GW (G₀W₀@r²SCAN) run on SrCa2O3 (P-3m1) finished: theoretical energy band gap = 6.01 eV
HSE06 run on monoclinic BiVSbO6 (C2/c, monoclinic) finished: theoretical energy band gap = 2.22 eV
r2SCAN run on orthorhombic Nd2Zn3Ge6 (Cmcm, orthorhombic) (remark: 4f levels left out) finished: theoretical energy band gap = 0.00 eV
r2SCAN run on orthorhombic SmAuAs2 (Pnma, orthorhombic) (remark: 4f levels left out) finished: theoretical energy band gap = 0.00 eV
r²SCAN+rVV10 run on monoclinic NaEuCl4 (P2/c, monoclinic) finished: theoretical energy band gap = 0.14 eV
r2SCAN run on rhombohedral Li6CuF12 (R-3, rhombohedral) finished: theoretical energy band gap = 0.00 eV
HSE06 run on monoclinic Ba2CaFeV2F14 (C2/c, monoclinic) finished: theoretical energy band gap = 2.47 eV
HSE06 run on cubic CdPuF6 (Fm-3m, cubic) finished: theoretical energy band gap = 3.96 eV